formula, space group, case, theory, remark, result, measured
Sb2SSeTe, R3m, "free-standing 2D crystal, 1 layer", PBE+D3(BJ), doubtful, ionization energy 5.8 eV, -
Sn2HfS5Se, Cm, "free-standing 2D crystal, 2 layers", PBE+D3(BJ), -, cleavage energy 0.4 J/m², -
ordered Sn0.125Ge0.75Si0.125, P3m1, "Sb_Sn defect, 1 in 4", r2SCAN meta-GGA, -, substitution energy 0.5 eV, -
cubic zinc sulfide, -, "Cu_i^{0} defect, 32-atom cell, Zn-rich", MACE-MPA-0 (machine-learned potential), -, formation energy 1.4 eV, -
ordered Cd0.5Mg0.125Zn0.375Se0.375Te0.625, Pm, -, PET-OMat-S (machine-learned potential), -, shear modulus (Hill average) 16.88 GPa; Young's modulus (Hill average) 44.45 GPa; highest zone-centre vibration of the computed cell 264.9 cm⁻¹; energy of mixing from Cd4Zn4Se3Te5 and Cd4Mg4Se3Te5 in the Pm structure -1.872 meV/atom; Poisson's ratio (Hill average) 0.317; longitudinal speed of sound in a polycrystal 3.484 km/s, -
WZrN2, P3, -, DFT (PBEsol), -, lattice constant a 5.213 Å; lattice constant c 5.839 Å, -
W3NbSe2S2Te4, Pm, "I_Te defect (site 2 of 4), 25% I", DFT-LDA, "doubtful: the average over energy may be far from the value at the Fermi level itself, and can even change the other way", density of states within about 0.4 eV of the Fermi level 0.410 states/eV per atom, -
galena (lead sulfide), -, "(110) slab, 8.5 Å film", HSE06 hybrid DFT, -, calculated band gap 2.1 eV, bulk PbS (Fm-3m): band gap 0.41 eV (direct)